- amorphous InGaZnO4, O atom (bonded to 1 In, 1 Ga and 1 Zn; to 2 In, 1 Ga and 1 Zn without the defect; 3.34 Å from the defect) at interstitial H (charge -1; as a hydroxyl; nearest metals In at 2.6 Å, Zn at 2.6 Å, Ga at 2.7 Å, In at 2.7 Å and In at 2.7 Å): LAK on r²SCAN geometries (remark: such values missed their lab check; a learned potential made the glass; metals trap two of the electrons, and in HSE06 such forms are almost never as stable as charge +1) nuclear quadrupole coupling constant C_Q of ¹⁷O 3.99 MHz